First-principles data

At the r2SCAN+rVV10 level, Si₀.₅Ge₀.₅(100)-(2×1), initially with one H on each dimer atom, in which 3.3 H per nm² have been swapped for I (1.23 nm^2 surface supercell) (remark: from a provisional projection; one random arrangement of the alloy) shows a mean I-Ge ICOHP (added I bonded to 1 Ge) of -5.00 eV and a mean I-Ge bond order ICOBI (added I bonded to 1 Ge) of 0.93.